Calculated properties

Fe2CoPd8 (space group C2/m)
functional: PBEsol+DMFT
computed energy gap: 0.0 eV

MgI₂ (space group #156), 2D form, layer count 2
functional: HSEsol
computed energy gap: 4.5 eV